crystal, theory, interface separation energy [J m-2], shortest film–substrate distance [Å], interfacial dipole [eV]
tetragonal SnO₂ (110) on a tetragonal InGaSb₂ (100) [zincblende (110)] substrate, r²SCAN+rVV10, 0.935, 1.93, 1.44
F-43m GaP(110) on C2/m Y2Si2O7(110), r²SCAN+rVV10, 0.614, 2.05, 0.941